Calculated properties

With r2SCAN, we obtain for tetragonal Ag2MnSnTe4 (space group I-42m) a density of 5.66 g/cm³, an energy above competing phases of 2 meV/atom and a cohesive energy of 2.93 eV/atom.
In the lab, O2W (P21/c) shows a density of 10.82 g/cm³ (MoO2 type, monoclinic, X-ray). Calculations on monoclinic O2W with r2SCAN+U yield a density of 10.46 g/cm³.
Calculations on PaBeGe (space group I41md) with r2SCAN yield a density of 9.68 g/cm³, an energy above competing phases of 48 meV/atom, a cohesive energy of 5.11 eV/atom and a states at Fermi level of 1.14 per eV per atom.
When Al3Zr (tetragonal, I4/mmm) is measured, the density is 4.1 g/cm³. With r2SCAN, we obtain for L12 Al3Zr (space group Pm-3m) a density of 4.19 g/cm³, an energy above competing phases of 24 meV/atom, a cohesive energy of 4.62 eV/atom and a states at Fermi level of 0.42 per eV per atom.
With PBE, we obtain for hexagonal Cs3MnTe3 (space group P63/m) a density of 3.46 g/cm³, an energy above competing phases of 129 meV/atom, a cohesive energy of 2.61 eV/atom and a states at Fermi level of 1.17 per eV per atom.
Calculations on orthorhombic BaPdSn2 (space group Cmcm) with r2SCAN yield a density of 7.18 g/cm³, an energy above competing phases of -14 meV/atom, a cohesive energy of 3.91 eV/atom and a states at Fermi level of 0.33 per eV per atom.
With r2SCAN+D4, we obtain for triclinic C6H4O2NCl (space group P1) a density of 1.71 g/cm³ and an energy above competing phases of 287 meV/atom.
Calculations on hexagonal AgSbSr (space group P63/mmc) with PBE yield a density of 6.04 g/cm³, an energy above competing phases of -113 meV/atom, a cohesive energy of 3.04 eV/atom and a states at Fermi level of 0.01 per eV per atom.